| crystal | symmetry | functional | result |
|---|---|---|---|
| triclinic ordered GeTe₀.₁₂₅Se₀.₈₇₅ | No. 2 | r2SCAN+D4 | area-normalized exfoliation energy 25.8 meV/Å^2 |
| TiGeTe4 | P2/m | r2SCAN+rVV10 | area-normalized exfoliation energy 21.05 meV/Å^2 |
| monoclinic ordered VTe₀.₅Se₁.₅ | No. 6 | r2SCAN+rVV10 | area-normalized exfoliation energy 22.77 meV/Å^2 |
| orthorhombic PS | No. 60 | r2SCAN+D4 | area-normalized exfoliation energy 18.3 meV/Å^2; exfoliation energy without dispersion correction 5.66 meV/Å^2 |
| 2H-niobium ditelluride | - | r2SCAN+rVV10 | area-normalized exfoliation energy 22.1 meV/Å^2; exfoliation energy without dispersion correction 3.99 meV/Å^2 |
| dehydroxylated pyrophyllite (Al2Si4O11) | P-1 | r2SCAN+rVV10 | area-normalized exfoliation energy 15.0 meV/Å^2; exfoliation energy without dispersion correction 3.8 meV/Å^2 |
| tetragonal HfBi | No. 129 | r2SCAN+rVV10 | area-normalized exfoliation energy 30.3 meV/Å^2; exfoliation energy without dispersion correction 9.04 meV/Å^2 |
| Pb4Sb2Te7 | R-3m | r2SCAN+rVV10 | area-normalized exfoliation energy 20.1 meV/Å^2 |